Simulation summary

Within TASK, O vacancy near the amorphous Al2O3/amorphous InGa3Zn2O8 interface (0.7 Å into the amorphous Al2O3 from interface 1, at a site bonded to 3 Al) (remark: one site in one model; one charge is only metastable; a lower structure may be missing; the same calculation in HSE06 missed its lab check) is found to have a +2/+1 trap level above the valence band edge of amorphous InGa3Zn2O8 of 3.72 eV and a +2/0 trap level above the valence band edge of amorphous InGa3Zn2O8 of 3.24 eV.

Within TASK, an O vacancy with 2 N in place of 2 O beside it near the interface of amorphous HfO2 on amorphous InGa3Zn2O8 (0.7 Å into the amorphous InGa3Zn2O8 from interface 1) (remark: one site in one model; one charge is only metastable; the defect moves or rebonds away from this site; includes a wider rearrangement of the stack; the same calculation in HSE06 missed its lab check) is found to have a 0/-1 trap level above the valence band edge of amorphous InGa3Zn2O8 of 5.72 eV and a 0/-2 trap level above the valence band edge of amorphous InGa3Zn2O8 of 3.81 eV.